DFT results

Within GGA-PBEsol, SrMgBiH (#129) is found to have a lowest optical phonon at the zone centre (negative if imaginary) of 63.85 cm⁻¹.